DFT results

SiCl3N(CH3)2* on Si-terminated Mo3Si(110) / r²SCAN+rVV10//rev-vdW-DF2 (remark: the same calculation in rev-vdW-DF2 missed its lab check on binding energies; an adsorbed state has a lower form, perhaps behind a barrier) / adsorption free energy in the harmonic approximation at 200 °C and 10 Pa: 0.49 eV / adsorption free energy in the harmonic approximation at 300 °C and 10 Pa: 0.76 eV / adsorption free energy in the harmonic approximation at 400 °C and 10 Pa: 1.03 eV
silver [Fm-3m, #225], surface step with line direction [001] on the (110) plane, vicinal model: unreconstructed (650), single-height steps, terrace width = 15.8 Å / r²SCAN+rVV10 on rescaled PBEsol geometries (remark: this method missed its lab check; not converged with the slab's thickness or the k-mesh) / step energy per repeat unit along the edge: 126 meV / step line energy: 30.8 meV/Å
BCl3 adsorbate on a dried a-SiO2 slab with strained, exposed Si and 1.4 free OH groups/nm², coverage 0.69 per nm², reacted: split into BCl2 (on O) and Cl (on Si), 1 B-Cl bond opened / ωB97M-V//r²SCAN+rVV10 (remark: the same calculation in r2SCAN+rVV10 missed its lab check; one small patch, and a learned potential made the glass; the surface is metastable, as it has a lower form; other products may be lower) / ΔE_ads, reactive, from the gas phase (exothermic < 0): -3.46 eV
amorphous HfO2 film surface with an areal OH density of 6.7/nm², reaction HfCl4 → HfCl3* + Cl* at a full inhibitor layer of butylphosphonic acid (bound by BuPO3H2 + OH* → PC4H10O3* + H2O; 3.3 per nm²), cell footprint 1.19 nm² / r²SCAN+rVV10 (remark: not checked against measurements; one patch of a glass that a learned potential made) / ΔE_rxn (separated reactants → adsorbed products): -1.30 eV
Mo(110) (clean surface), reaction [C5H4N]* + Mo(PhEt)2 → [C5H4N]Mo(PhEt)* + PhEt (Mo(PhEt)2 = bis(ethylbenzene)molybdenum) at a full inhibitor layer of pyridine (bound by pyridine → C5H4N* + ½ H2; 4.6 per nm²), at a gas pressure of 10 Pa, in a 1.54 nm² simulation cell / transition-state theory on optB88-vdW//r²SCAN+rVV10 (remark: not checked against measurements; a structure isn't fully relaxed; from a constrained structure, not a true saddle; with estimated vibrations) / common logarithm of the net per-site reaction rate in s⁻¹ at 150 °C, competition from other reactions ignored: -28.3 / common logarithm of the net per-site reaction rate in s⁻¹ at 250 °C, competition from other reactions ignored: -23.3 / common logarithm of the net per-site reaction rate in s⁻¹ at 350 °C, competition from other reactions ignored: -19.9
step in which adsorbed CH2ICHO and adsorbed O react to give adsorbed CH2ICO and adsorbed OH on Ru(0001) / harmonic transition-state theory on rev-vdW-DF2 (remark: this method missed its lab check on barriers; only an estimate, as no saddle converged; a reactant or product has no intact minimum) / log10 of the forward rate constant in s⁻¹ at 200 °C, per site at unit coverages: 4.6 / log10 of the forward rate constant in s⁻¹ at 300 °C, per site at unit coverages: 6.3 / log10 of the forward rate constant in s⁻¹ at 400 °C, per site at unit coverages: 7.4
amorphous Ga-Zn mixed oxide with a molar Ga-to-Zn ratio of 5:1, Ga atom (bonded to 4 O; 3.56 Å from the defect) at an O vacancy (charge 0; the missing O was bonded to 3 Ga; nearest metals Ga at 1.5 Å, Ga at 1.9 Å, Ga at 2.5 Å, Ga at 3.1 Å and Ga at 3.5 Å) / LAK on r²SCAN geometries (remark: such values missed their lab check; a learned potential made the glass) / gallium-71 quadrupolar coupling C_Q: -16.7 MHz
supported Au_6 cluster on a single layer of MoS2, non-reacted adsorption configuration / HSE06+D3(BJ)//r²SCAN+rVV10 (remark: the same calculation in r2SCAN+rVV10 missed its lab check; the flat form isn't level) / energy of the heaped or upright form less the flat-lying form: 0.22 eV
InGaZnO4 in the amorphous state, O atom (bonded to 2 In, 1 Ga and 1 Zn; 3.32 Å from the defect) at interstitial H (charge -1; as a hydroxyl; nearest metals Zn at 2.6 Å, Zn at 2.7 Å, In at 2.7 Å, In at 2.9 Å and Zn at 3.4 Å) / HSE06 on r²SCAN geometries (remark: such values missed their lab check; a learned potential made the glass; it may ionize in a larger cell; metals trap two of the electrons, and in HSE06 such forms are almost never as stable as charge +1) / C_Q (e²qQ/h) of ¹⁷O: 1.53 MHz
sapphire (alumina), Sb dopant on an Al site, charge -3, spin 1/2, about C1 symmetry, nucleus: Al with 6 O at 1.82 to 1.99 Å, 4.65 Å from the atom with the most spin / DD-PBE0 on HSE06 geometries (remark: this charge is never the stable one; the isotropic part lacks core polarization) / ²⁷Al Fermi contact coupling A_iso: 29.6 MHz / ²⁷Al anisotropic hyperfine constant b (A∥ = a + 2b): 1.56 MHz
cubic boron arsenide [F-43m, #216], interstitial Fe, charge state 0, 2 unpaired spins, defect concentration 1e20 cm⁻³, at 300 K in the relaxation time approximation / PBEsol (partly with r²SCAN force constants) + T-matrix and Boltzmann transport (remark: the same calculation in r2SCAN missed its lab check; leaves out scattering by the defect's spin or reorientation; from a small supercell, whose images affect the defect strongly) / frequency up to which the spectral thermal conductivity integrates to 50% of κ_lat: 2.4 THz / MFP at the 50% point of the phonon thermal conductivity accumulation function: 550 nm
otherwise clean Si(001)-2×1, band of the Ge-H stretch of GeH bonded to three Si (one mode per cell) at the reacting site before the step H* + H* → H2(g) (at neighbouring atoms of two dimers in one row (Si-H and Ge-H)), 2.4 nm² cell / r²SCAN+rVV10 (remark: not checked against measurements; this method's intensities are noisy on Si and Ge, and weak ones by twofold or more) / infrared band strength per cell for out-of-plane polarisation: 23 km/mol
gas-phase reaction MgCp(OSiMe3) → MgCp + OSiMe3 / PBE0-D3(BJ) (remark: not checked against measurements) / bond dissociation energy at 298 K (as an enthalpy): 458.5 kJ/mol / ΔrS(298 K, 1 bar): 177 J/(mol K)
the gas-phase ion-pair formation e⁻ + BCl2(OEt) → BCl(OEt)⁺ + Cl⁻ + e⁻ / ωB97M-V//ωB97X-D3(BJ) (remark: not checked against measurements) / thermodynamic threshold (T = 0 K): 7.92 eV
porous methylated silica glass (SiCOH) containing two CH3 groups per three Si (modeled by Si27C18O45H54), one N2 molecule, min.-energy site, 1 cell, d(center–nearest atom) = 2.96 Å in pristine glass, min. contact d(N···H) = 2.82 Å / rev-vdW-DF2 on r²SCAN+rVV10 geometries (remark: not checked against measurements; the glass is a bond-switching model) / binding energy of the dissolved species in the host (free gas as zero, negative if bound): -0.19 eV
first transition state in the aqueous cleavage of the Si-Si bond of SiH(SiH3)(OH)-SiH3 (a cluster model of silicon) by F⁻, 3 further explicit waters, etchant at 1 mol/L, associative path; at this point: Si-F forms / B3LYP-D4/C-PCM / silicon–silicon separation along the bond to the leaving group: 2.349 Å / magnitude of the imaginary vibrational frequency: 86 cm⁻¹ / silicon–fluorine separation along the forming bond: 2.118 Å / bond angle between the attacking and departing groups: 81 deg
Mo(110), with half a layer of O in threefold hollows (2×1) versus amorphous SiO2 with 4.1 OH per nm², initial uptake of Mo(CO)6 with no inhibitor, precursor at 10 Pa / transition-state theory on rev-vdW-DF2//r²SCAN+rVV10 (no better than guessing on published processes) (remark: this method missed its lab check on sticking probabilities; first steps on ideal surfaces, not a film's selectivity; one patch of a glass that a learned potential made; the limits are for a further step that takes 1 s or no time; the slab has a lower form; this approach missed its lab check on selectivity; uptake on O-covered Mo may be too high) / lower limit of log10 of the uptake rate on O-covered Mo over that on SiO2 (150 °C): 1.5 / lower limit of log10 of the uptake rate on O-covered Mo over that on SiO2 (250 °C): -1.6 / lower limit of log10 of the uptake rate on O-covered Mo over that on SiO2 (350 °C): -3.8 / upper limit of log10 of the uptake rate on O-covered Mo over that on SiO2 (150 °C): 11.6 / upper limit of log10 of the uptake rate on O-covered Mo over that on SiO2 (250 °C): 10.2 / upper limit of log10 of the uptake rate on O-covered Mo over that on SiO2 (350 °C): 9.0
Co at the [1-10]-tilt Σ3 (111) symmetric grain boundary in bcc W, interstitial site, solute coverage 1.44 atoms/nm² / DFT-r2SCAN / minimum Co–W separation: 2.26 Å / Bader charge of the Co solute: -0.69 e / expansion normal to the boundary relative to the clean boundary: 0.14 Å
amorphous TiO2 film surface with an areal OH density of 4.1/nm², tricarbonyl(trimethylenemethane)ruthenium adsorbed on a full inhibitor layer of butanethiol (bound by BuSH + OH* → C4H9S* + H2O; 2.7 per nm²), less one molecule per cell,, cell footprint 1.46 nm² / transition-state theory on ωB97M-V//r²SCAN+rVV10 (remark: not checked against measurements; one patch of a glass that a learned potential made; with estimated vibrations) / E_a(molecular desorption, 250 °C) in the Arrhenius rate law: 0.56 eV / decadic logarithm of the molecular desorption rate constant in s⁻¹ at 150 °C: 10.8 / decadic logarithm of the molecular desorption rate constant in s⁻¹ at 250 °C: 12.1 / decadic logarithm of the molecular desorption rate constant in s⁻¹ at 350 °C: 13.0
In2O3 in the amorphous state, O atom (bonded to 4 In; 3.36 Å from the defect) at an O vacancy (charge +2; the missing O was bonded to 3 In; nearest metals In at 2.5 Å, In at 2.9 Å, In at 3.2 Å, In at 3.6 Å and In at 3.8 Å) / DFT-r2SCAN (remark: such values missed their lab check; a learned potential made the glass; includes a lasting rearrangement of the glass) / C_Q (e²qQ/h) of ¹⁷O: -2.65 MHz / electric field gradient asymmetry parameter: 0.45
the reaction TiI3* → TiI2* + I* on Si-terminated C54-TiSi2(111) / rev-vdW-DF2 (remark: this method missed its lab check) / barrier height from the adsorbed reactant to the transition state: 0.30 eV
gas-phase reaction AlH → Al + H / a collision-limit estimate on CCSD(T)//PBE0-D3(BJ) (remark: not checked against measurements) / log10 k_∞ (s⁻¹), upper bound, 200 °C: -17.8 / log10 k_∞ (s⁻¹), upper bound, 300 °C: -12.0 / log10 k_∞ (s⁻¹), upper bound, 400 °C: -7.9
amorphous Si3N4 with 4.3 NH2 and 4.3 NH per nm², reaction N-H* + HfCp(NMe2)3 → N-Hf(C5H5)(NMe2)2* + HNMe2 (HfCp(NMe2)3 = (cyclopentadienyl)tris(dimethylamido)hafnium) at a full inhibitor layer of CF3COOH (bound by CF3COOH + NH2* → C2O2F3* + NH3; 3.4 per nm²), 1.16 nm² cell / rev-vdW-DF2//r²SCAN+rVV10 (remark: not checked against measurements; from a constrained structure, not a true saddle; its edge-sharing tetrahedra may be unusually reactive; one patch of a glass that a learned potential made; the slab has a lower form) / energy of the transition state with respect to the separated reactants: 2.20 eV / energy barrier with respect to the adsorbed state: 2.78 eV / transition-state destabilization by the inhibitor (positive if raised), inhibited minus uninhibited surface at their respective best sites: 2.50 eV
gas-phase reaction GeEt2 → GeEt + Et / ωB97M-V//PBE0-D3(BJ) / bond dissociation energy at 298 K (as an enthalpy): 254.4 kJ/mol / reaction Gibbs free energy at 298 K and 1 bar: 199 kJ/mol / reaction Gibbs free energy at 500 K and 1 bar: 159 kJ/mol / reaction Gibbs free energy at 700 K and 1 bar: 120 kJ/mol